Ta2Nb3Ti2 [R-3m] was studied in OFR2, where its volume per atom equals 17.4 Å³/atom.